{"formula": "PdPt₆Sb", "sg": "P4/mmm, tetragonal", "xc": "r²SCAN", "formation energy [eV per atom]": -0.09}
{"formula": "Ba2PtCuZn6", "sg": "R-3m", "xc": "r²SCAN", "unscreened plasma energy of free electrons [eV]": 3.00, "least unscreened plasma energy over polarisations [eV]": 2.87, "lowest plasmon [eV]": 10.74, "plasmonic quality −ε1/ε2 at 633 nm": 0.42, "sunlight absorbed by an opaque piece [%]": 39, "daylight through a 10 nm film [%]": 35}
{"formula": "ordered Hf₀.₅Ti₀.₅NiGe₂", "sg": "P4mm, tetragonal", "xc": "r²SCAN", "mean Bader charge (Hf) [e]": 1.60, "mean Bader charge (Ti) [e]": 1.38, "mean Bader charge (Ni) [e]": -0.30, "mean Bader charge (Ge) [e]": -0.60}
{"formula": "ZrPt₂Si₂", "sg": "P4/nmm, tetragonal", "xc": "r²SCAN", "nearest neighbours (Pt–Si) [Å]": 2.34, "nearest neighbours (Zr–Si) [Å]": 2.91}
{"formula": "CuHg₂NiF₈", "sg": "P1̄, triclinic", "xc": "r2SCAN+U", "formation energy [eV per atom]": -1.80}
{"formula": "Sr₂Pd₃Al₄Si", "sg": "P4̄m2, tetragonal", "xc": "r²SCAN", "unscreened plasma energy of free electrons [eV]": 4.51, "least unscreened plasma energy over polarisations [eV]": 2.02, "lowest plasmon [eV]": 12.91, "plasmonic quality −ε1/ε2 at 633 nm": 0.58, "sunlight absorbed by an opaque piece [%]": 33, "daylight through a 10 nm film [%]": 29}
{"formula": "BaAu₁₀Sn", "sg": "Pmmm, orthorhombic", "xc": "r²SCAN", "mean interband ε2 from 800 to 2500 nm": 41}
{"formula": "HfTa₈Nb₂", "sg": "C2/m, monoclinic", "xc": "r²SCAN", "formation energy [eV per atom]": 0.04}